Computed values

[HSE06] AgCd(SO4)2 (C2/m): computed band-gap energy = 1.50 eV
[r2SCAN] Ta6Nb3Mo (P21/m): first-neighbor distance r(Ta–Mo) = 2.76 Å, first-neighbor distance r(Ta–Nb) = 2.82 Å, d_NN(Ta–Ta) = 2.83 Å